First-principles data

SevenNet-0 (machine-learned potential) run on manganese zinc fluoride (Mn3ZnF8) (P-42m, No. 111), uniaxially strained by +1.2% along [001] finished: E_strain = 0.499 meV/atom, uniaxial stress (tension positive) = 1.050 GPa
DFT (PBE) run on AsMn2Na2Sb (P4mm, No. 99), uniaxially strained by +2.4% along [110] finished: largest on-site spin moment = 3.415 μ_B
rev-vdW-DF2 run on molybdenum bismuth iodide (MoBiI) (P-6m2, No. 187) finished: DOS near E_F (about ±0.2 eV) = 1.187 states/eV per atom
GW (G0W0@PBEsol) run on B1 PbSe, uniaxially strained by +1% along [110] finished: computed minimum direct energy gap = 0.707 eV [experimental value: unstrained PbSe (rocksalt, Fm-3m): smallest direct gap = 0.29 eV (300 K, direct)]
PW91 run on Co-Fe compound CoFe (Cmmm, No. 65) finished: DOS near E_F (about ±0.2 eV) = 0.848 states/eV per atom, average Fermi velocity = 3.767 10⁵ m/s, electron spin polarization in an energy window around E_F = -62.92 %, largest on-site spin moment = 2.618 μ_B [experimental value: CoFe (ordered CsCl type, Pm-3m): ordered moment = 3.05 μB (for Fe, approximate)]
DFT (PBEsol) run on Al2CTe (R3m, No. 160) finished: lowest q = 0 optical phonon frequency ν_opt (minus sign if imaginary) = 108.2 cm^-1
optB88-vdW run on SSeTi, two-dimensional (2D) nanosheet (remark: doubtful) finished: work function = 5.7 eV
MACE-MPA-0 (machine-learned potential) run on platinum palladium silicide (PtPdSi2) (Pmc21, No. 26), uniaxially strained by +1.5% along [010] finished: E_strain = 1.609 meV/atom, uniaxial stress (tension positive) = 2.287 GPa